At the r2SCAN+rVV10 level, NbW3S8 (Pmm2) shows a nearest-neighbour bond length d(W–S) of 2.40 Å and a nearest-neighbour bond length d(Nb–S) of 2.44 Å.